{"compound": "K₄Np₃O₁₂Sc", "space_group": "C2/m", "method": "r2SCAN+U", "total spin magnetic moment with spin-orbit coupling [μB per formula unit]": 1.90}